Simulation summary

DFT-PBEsol gives the Al5 Ni1 Sc3 (10-10) surface [#189] (17.3 Å thick) a density of states within about 0.2 eV of the Fermi level of 0.591 states/eV per atom. PET-OMat-S (machine-learned potential) predicts that the Cs2 Hg1 Sn1 Te4 (100) surface [#121] (4.5 Å thick) has a surface energy of 0.13 J/m². PBEsol+DMFT predicts that MnFeIr4Ga8 [C2/m] has a largest lasting moment of a d shell in the paramagnet of 3.203 μB and a largest instantaneous moment of a d shell of 3.413 μB. DFT-r2SCAN gives the Mg1 Ti1 (101) surface [#129] (10.9 Å thick) a mean distance to the nearest neighbour of 2.794 Å, a distance between the film's outermost nuclei of 9.663 Å and a shortest distance between two atoms of 2.656 Å.